Simulation summary

zinc-blende InP in F-43m, P on In's site, charge +1, spin 1/2, about C3v symmetry, nucleus: In with 4 P at 2.54 to 2.61 Å, 6.44 Å from the atom with the most spin, mean of 3 alike
functional: PBEsol on HSE06 geometries
remark: its structure isn't quite that of the measured centre; the isotropic part lacks core polarization
A<sub>iso</sub>(¹¹⁵In): 99.1 MHz
axial component of the ¹¹⁵In hyperfine tensor, (A∥ − a<sub>iso</sub>)/2: 4.93 MHz

tetragonal (P42/nmc) phase of HfO<sub>2</sub> with cation-site La on 6.25% of cation sites and anion-site H on 3.12% of anion sites, zero pressure, one Hf<sub>30</sub>La<sub>2</sub>O<sub>62</sub>H<sub>2</sub> SQS
functional: HSE06 on r2SCAN+rVV10 geometries
remark: not checked against measurements; the tetragonal cell is distorted, and is tetragonal only on average
highest occupied electronic level measured from that of the polar Pca2_1 structure, with energies lined up at the anions: 0.40 eV
ΔE<sub>CBM</sub> vs polar Pca21 phase (anion alignment): 0.24 eV

tetragonal P42/nmc ZrO<sub>2</sub> (100) film sandwiched between Pt(110) electrodes under short-circuit conditions, 8 cation planes, film clamped to the polar phase's lattice, pseudocubic indices, fourfold axis in-plane along the polar phase's long axis, fcc Pt strained to the film, abrupt single-domain model
functional: r2SCAN+rVV10
remark: not checked against measurements
lower principal misfit strain in the electrode fitted to the film (+ tensile, − compressive): -5.3 %
highest eigenvalue of the in-plane strain tensor of the electrode matched to the film (tension positive): -3.6 %

wurtzite GaN in P63mc, Cd on Ga's site next to Mn on Ga's site, in its lowest form at each charge
functional: hybrid DFT (HSE06)
remark: not checked against measurements
acceptor level (0/-) above E<sub>v</sub>: 1.33 eV
dε(0/-1)/dP, referenced to the VBM: 14 meV/GPa
pressure coefficient of E<sub>C</sub> − ε(0/-1): 24 meV/GPa

monoclinic ZrO2 in P21/c, F on O's site next to Sr on Zr's site, charge -1, on the O site with 3 Zr at 2.05 to 2.16 Å, atom: F with 2 Zr at 2.09 to 2.23 Å, 1 Sr at 2.31 Å and 3 O at 2.45 to 2.69 Å, part of the defect
functional: r2SCAN ΔSCF
remark: such values missed their lab check, which had only other elements
F 1s core-level shift with respect to F_O in the +1 charge state: -0.65 eV
initial-state contribution to the F 1s core-level shift relative to substitutional F on the O site in charge state +1: -0.74 eV
core-hole screening contribution to the F 1s binding-energy shift with respect to substitutional F_O with charge +1: 0.09 eV

amorphous AlN with one added Co atom, charge q = +1, average of all cells
functional: HSE06 on r2SCAN geometries
remark: not checked against measurements; a learned potential made the glass; a saddle is unconfirmed
effective migration barrier over 10 Å, measured from the lowest site: 2.61 eV

the reaction CH3OH* → CH3O* + H* on Ru(0001) precovered with 1.9 (Cp) per nm², 1.59 nm² cell
functional: harmonic transition-state theory on RPBE//rev-vdW-DF2
remark: any barrier to entering the layer is left out
log10 of the reactive sticking probability at 300 °C, assuming no blocking by the layer: -8.9

α-quartz SiO<sub>2</sub>, defect pair of O-site S and Si-site Hf (S<sub>O</sub>–Hf<sub>Si</sub>), charge +1, spin 1/2, about C1 symmetry, nucleus: O with 2 Si at 1.60 to 1.62 Å, 3.05 Å from the atom with the most spin, the lower in isotropic coupling's size of 2 such
functional: r2SCAN on HSE06 geometries
remark: in a test radical the isotropic part was over 25% off the all-electron value
a<sub>iso</sub>(¹⁷O): -3.24 MHz
¹⁷O dipolar hyperfine coupling T (A∥ = a<sub>iso</sub> + 2T): -4.95 MHz

clean Si(001)-2×1, strained by +3.0% in its plane, neutral Al atom on Si's site, 2.51 nm² cell
functional: rev-vdW-DF2//r2SCAN+rVV10
remark: r2SCAN+rVV10 missed its lab check; a bare dimer is flat rather than buckled in some state; a structure isn't fully relaxed; includes a rearrangement of the surface; on this stretched face a flat dimer may be lower; the reference has a trapped carrier, so it depends on that one's depth
ΔE<sub>seg</sub> (L9 → L3, sub-dimer-row site), <0 favourable: -0.73 eV
E<sub>seg</sub>, 9th → 4th layer, under a dimer row (negative if favorable): -1.08 eV

A-type La<sub>2</sub>O<sub>3</sub>, La-site Mn (Mn<sub>La</sub>), charge +1, spin 3/2, about Cs symmetry, nucleus: La with 7 O at 2.36 to 2.70 Å, 3.95 Å from the atom with the most spin, mean of 2 alike
functional: r2SCAN on HSE06 geometries
remark: hardly checked against measurements for such a metal; this charge is never the stable one; the isotropic part lacks core polarization
isotropic part of the ¹³⁹La hyperfine tensor: -0.51 MHz
b(¹³⁹La) (A∥ = a<sub>iso</sub> + 2b): -0.38 MHz

diffusion of the pair of substitutional Ti and a vacancy on Cu sites in bulk θ-CuAl2
functional: DFT (PBEsol)
remark: not checked against measurements; the defect's lowest form includes an antisite, and might come apart; a path might leave an antisite behind
migration energy: 0.84 eV

an extra La atom in amorphous La2Si2O7, charge +2, mean over cells' lowest sites
functional: DFT (r2SCAN)
remark: this method missed its lab check; a learned potential made the glass; charge or spin leaves the guest in some cells
shortest interatomic distance from La: 2.21 Å

MgZnSe2 in P-4m2, interstitial Li, an ordered alloy, with the pure elements as reservoirs
functional: hybrid DFT (HSE06)
remark: a lower state may be missing; not checked against measurements
formation energy with the Fermi level at midgap: -1.20 eV
q minimizing the formation energy E<sub>f</sub>(q) at E<sub>F</sub> = E<sub>g</sub>/2 above the VBM: 1 e
energy of formation for net charge +1 with the electron chemical potential at the VBM: -2.67 eV

V on Ta's site in amorphous Ru37Ta37N26, mean over sites
functional: DFT (r2SCAN)
remark: a learned potential made the glass
q<sub>Bader</sub>(V): 1.36 e
Bader volume of V: 9.8 Å3
local magnetic moment of V: 0.6 μ_B
shortest interatomic distance from V: 1.98 Å

solid C12H24B3N3 (SMILES C1CCN2B(C1)N1CCCCB1N1CCCCB21), molecular crystal, space group C2/c, 4 formula units per primitive cell, an ordered model of a disordered crystal
functional: rev-vdW-DF2
d<sub>avg</sub>(B–N): 1.445 Å
d<sub>avg</sub>(B–C): 1.588 Å
nearest B–H distance between neighboring molecules: 2.40 Å
min. intermol. H-H dist.: 1.98 Å
nearest C–B distance between neighboring molecules: 3.46 Å

α-Al<sub>2</sub>O<sub>3</sub>, defect pair of an interstitial H atom and O-site C (H<sub>i</sub>–C<sub>O</sub>), M<sub>tot</sub> = 1 μ_B at q = 0, M<sub>tot</sub> = 0 μ_B at q = -1
functional: HSE06 + one-dimensional multiphonon theory
remark: other routes probably dominate; depends on where the coupling is taken; such values missed their lab check badly, and real capture can be far faster
direct multiphonon hole capture cross-section at 300 K, charge state -1: 2e-20 cm²
direct multiphonon hole capture cross-section at 150 K, charge state -1: 2.5e-20 cm²
direct multiphonon hole capture cross-section at 450 K, charge state -1: 3.5e-20 cm²
nonradiative hole capture coefficient at 300 K, direct multiphonon emission, for a centre initially in charge state -1: 1.6e-13 cm³/s
local Arrhenius activation energy of the cross-section for capturing a hole at charge -1, near 300 K: 0.02 eV

CH<sub>3</sub>CHO adsorbed on the Al/Ru-terminated RuAl(110) surface
functional: RPBE//rev-vdW-DF2
remark: the same calculation in rev-vdW-DF2 missed its lab check
adsorption energy, with more negative values meaning stronger binding: -0.54 eV
formation energy taking CH<sub>4</sub>(g), H<sub>2</sub>O(g) and H<sub>2</sub>(g) as reference states: 2.17 eV

diamond-cubic Ge in Fd-3m, defect pair of substitutional Sb and substitutional Al (Sb<sub>Ge</sub>–Al<sub>Ge</sub>), at the measured lattice, charge 0, C3v symmetry, local vibrational mode: the highest of 2, 2-fold degenerate
functional: DFT (r2SCAN)
mode kinetic energy fraction on the defect Al: 0.77
fraction of the mode's kinetic energy on a Ge atom 2.42 Å from the defect's Al atom (largest fraction among 3 such atoms): 0.07
fraction of the mode's kinetic energy on a Ge atom 2.42 Å from the defect's Al atom (2nd largest fraction among 3 such atoms): 0.07
squared amplitude of the normalised mass-weighted eigenvector on a Ge atom 2.42 Å from the defect Al, 3rd largest of 3 such values: 0.07

glassy La<sub>2</sub>Si<sub>2</sub>O<sub>7</sub>, one H2 molecule, at one cell's bottleneck, in a ring of 3 La, 1 Si and 4 O atoms, centred 1.73 Å from the nearest atom of the undisturbed glass, closest contact H to O 1.99 Å, at the transition state
functional: r2SCAN+rVV10
remark: a learned potential made the glass; bonds of the glass change; a lower path may be missing
net Bader charge on the molecule: -0.02 e
bond length r of the molecule: 0.754 Å
largest shift in position of a host atom: 0.89 Å
glass deformation energy E<sub>def</sub>: 0.76 eV

initially bare amorphous InGaZnO4, then modified (O replaced by 2 F: 7.7 per nm²), recoil ejection of InF from the surface, kick along the outward normal to the group InF as a whole with ligands that it shared with its neighbours, which has 2 In-O, 3 In-F and 1 F-Zn bonds to the surface and whose In lies 1.78 Å below the highest atom, 1.16 nm² cell at 0 K, one trajectory after a recoil of 9.486 eV
functional: r2SCAN molecular dynamics
remark: may be off, as the trajectory didn't conserve energy well; a learned potential made the glass
change in potential energy ΔU at t = 157.57 fs: 6.63 eV
change in potential energy ΔU at t = 214.37 fs: 6.72 eV
change in potential energy ΔU at t = 289.99 fs: 7.30 eV

noncentrosymmetric orthorhombic Pca2₁ polymorph of Hf<sub>0.5</sub>Zr<sub>0.5</sub>O<sub>2</sub>, (101) epitaxial film, biaxial strain of +1%, alloy modelled by one Hf<sub>16</sub>Zr<sub>16</sub>O<sub>64</sub> SQS, spatially uniform switching where the spacer layers turn polar and the polar layers turn into spacers
functional: DFT (LDA)
remark: the same calculation in r2SCAN+rVV10 missed its lab check; another path to the same state is lower; real films switch at far lower fields
homogeneous-switching coercive field from the path's steepest slope, forward: 20.1 MV/cm
E<sub>c</sub> (intrinsic, max. path slope, backward): 19.7 MV/cm

isolated Zn adatom on Cu(110)
functional: r2SCAN+rVV10
d<sub>min</sub>(adatom–Cu) at the saddle point of the lowest-energy hopping path: 2.32 Å
h<sub>TS</sub> of the easiest hop (zero at the clean surface's outermost atom): 1.13 Å
Bader charge in the transition state (TS) of the easiest hop: 0.19 e
magnitude of the adatom's Hirshfeld spin moment at the transition state of the lowest-barrier hop: 0.00 μ_B

polar orthorhombic (Pca21) ZrO2 with C on 1.56% of the anion sites and compensating vacancies on 1.56% of the O sites, stress-free, Zr32CO62 cell
functional: r2SCAN+rVV10
average Bader charge per Zr atom: 2.67 e
average Bader charge per O atom: -1.35 e
average Bader charge per C atom: -1.96 e

monoclinic HfO<sub>2</sub>, defect pair of Hf-site Nb and Hf-site Ca (Nb<sub>Hf</sub>–Ca<sub>Hf</sub>), charge -1, atom: O with 1 Nb at 1.87 Å, 1 Hf at 2.10 Å and 1 Ca at 2.38 Å, 1.9 Å from the defect
functional: PBEsol ΔSCF on r2SCAN geometries
remark: such values missed their lab check
ΔE<sub>B</sub>(O 1s) relative to the same site in the perfect lattice: -0.07 eV
O 1s core-level shift with respect to the site-averaged pristine bulk value: -0.31 eV